CH₃C(CH)CH₂(ads) on nitrogen-terminated ε-TaN(101̄1); rev-vdW-DF2; shortest C-Ta distance (adsorbate C, surface Ta) 2.15 Å; shortest H-Ta distance (adsorbate H, surface Ta) 2.22 Å; intra-adsorbate C–H bond length 1.14 Å; length of the longest C-C bond within the adsorbed species 1.53 Å